First-principles data

Meep, on r2SCAN with the gap of HSE06 run on Zn₂SrN₂ (P3̄m1, #164) finished: polarization extinction ratio (PER) of the wire grid at 193 nm = 31.3 dB, transmission of the wire grid at 193 nm = 28 %
Meep, on r2SCAN with the gap of HSE06 run on Li2SnSe2Cl2 (R-3m) finished: polarization extinction ratio (PER) of the wire grid at 193 nm = 33.0 dB, transmission of the wire grid at 193 nm = 28 %
Meep, on r2SCAN run on Ba3MoN3 (P63/m) finished: polarization extinction ratio (PER) of the wire grid at 193 nm = 22.7 dB, transmission of the wire grid at 193 nm = 28 %
Meep, on r2SCAN with the gap of HSE06 run on Mg3AlN3 (R3m) finished: polarization extinction ratio (PER) of the wire grid at 193 nm = 38.2 dB, transmission of the wire grid at 193 nm = 27 %
Meep, on r2SCAN+U with the gap of HSE06 run on Nd₂WO₆ (neodymium oxytungstate) (C2/c, #15) finished: polarization extinction ratio (PER) of the wire grid at 193 nm = 24.4 dB, transmission of the wire grid at 193 nm = 32 %
Meep, on r2SCAN with the gap of HSE06 run on Y₄Ba₄K₈Se₁₁SI₃Br (Pm, #6) finished: polarization extinction ratio (PER) of the wire grid at 193 nm = 51.2 dB, transmission of the wire grid at 193 nm = 27 %
Meep, on r2SCAN run on Mn₁₉Co₄S₁₄ (P4̄m2, #115), gap: HSE06, wavelength: 193, period: 100, width: 30, height: 150 finished: polarization extinction ratio (PER) of the wire grid at 193 nm = 29.7 dB, transmission of the wire grid at 193 nm = 29 %
Meep, on r2SCAN run on Os₃Ru₅Mg₈B₃₂ (Pm, #6), gap: HSE06, wavelength: 193, period: 100, width: 30, height: 150 finished: polarization extinction ratio (PER) of the wire grid at 193 nm = 25.6 dB, transmission of the wire grid at 193 nm = 28 %
Meep, on r2SCAN with the gap of HSE06 run on ordered Ga₀.₅Al₀.₅SeBr (Pm, #6) finished: polarization extinction ratio (PER) of the wire grid at 193 nm = 37.2 dB, transmission of the wire grid at 193 nm = 21 %
Meep, on r2SCAN with the gap of HSE06 run on Ta₃Mg₂Bi₃O₁₄ (P1, #1) finished: polarization extinction ratio (PER) of the wire grid at 193 nm = 35.0 dB, transmission of the wire grid at 193 nm = 22 %
Meep, on r2SCAN with the gap of HSE06 run on Al₄Ga₂S₉ (Cc, #9) finished: polarization extinction ratio (PER) of the wire grid at 193 nm = 38.2 dB, transmission of the wire grid at 193 nm = 17 %
Meep, on r2SCAN with the gap of HSE06 run on ordered In₀.₈Ga₀.₂N (Cmc2₁, #36) finished: polarization extinction ratio (PER) of the wire grid at 193 nm = 44.3 dB, transmission of the wire grid at 193 nm = 27 %
Meep, on r2SCAN with the gap of G0W0 from r2SCAN run on ordered K₂BaYSe₃I₀.₅Br₀.₅ (Pm, #6), gap: G0W0, wavelength: 193, period: 100, width: 30, height: 150 finished: polarization extinction ratio (PER) of the wire grid at 193 nm = 33.2 dB, transmission of the wire grid at 193 nm = 28 %
Meep, on r2SCAN with the gap of HSE06 run on ordered SrMg₂In₀.₅GaAl₀.₅N₄ (P2/m, #10) finished: polarization extinction ratio (PER) of the wire grid at 193 nm = 46.1 dB, transmission of the wire grid at 193 nm = 27 %
Meep, on r2SCAN run on RuCoP (P4/nmm, #129) finished: polarization extinction ratio (PER) of the wire grid at 193 nm = 18.1 dB, transmission of the wire grid at 193 nm = 27 %
Meep, on r2SCAN+U with the gap of HSE06 run on Bi₂NaSbO₆ (Pa3̄, #205), gap: HSE06, wavelength: 193, period: 100, width: 30, height: 150 finished: polarization extinction ratio (PER) of the wire grid at 193 nm = 32.6 dB, transmission of the wire grid at 193 nm = 22 %
Meep, on r2SCAN with the gap of HSE06 run on Ga₂Ge₂S₇ (Cmc2₁, #36) finished: polarization extinction ratio (PER) of the wire grid at 193 nm = 32.5 dB, transmission of the wire grid at 193 nm = 24 %
Meep, on r2SCAN run on BaMgGe (P4/nmm) finished: polarization extinction ratio (PER) of the wire grid at 193 nm = 6.8 dB, transmission of the wire grid at 193 nm = 25 %
Meep, on r2SCAN with the gap of HSE06 run on pyrite iron disulfide finished: polarization extinction ratio (PER) of the wire grid at 193 nm = 27.9 dB, transmission of the wire grid at 193 nm = 29 %
Meep, on r2SCAN with the gap of HSE06 run on CaAl2C2 (P63/mmc) finished: polarization extinction ratio (PER) of the wire grid at 193 nm = 32.5 dB, transmission of the wire grid at 193 nm = 22 %
an index that was given by hand run on La₂O₂Te (lanthanum oxytelluride) (I4/mmm, #139), gap: HSE06, wavelength: 193, period: 100, width: 30, height: 150 (remark: with an index that was given by hand) finished: polarization extinction ratio (PER) of the wire grid at 193 nm = 62.9 dB, transmission of the wire grid at 193 nm = 28 %, n (film, λ = 193 nm) = 2.21, imaginary part of the film's refractive index at 193 nm = 1.18
Meep, on r2SCAN+D4 with the gap of HSE06 run on Li₃Se₄ (C2/m, #12), gap: HSE06, wavelength: 193, period: 100, width: 30, height: 150 finished: polarization extinction ratio (PER) of the wire grid at 193 nm = 39.2 dB, transmission of the wire grid at 193 nm = 28 %
Meep, on r2SCAN with the gap of HSE06 run on PdCa₂H₄ (Pnma, #62) finished: polarization extinction ratio (PER) of the wire grid at 193 nm = 16.9 dB, transmission of the wire grid at 193 nm = 29 %
Meep, on r2SCAN with the gap of HSE06 run on α-ferric oxide finished: polarization extinction ratio (PER) of the wire grid at 193 nm = 23.0 dB, transmission of the wire grid at 193 nm = 27 %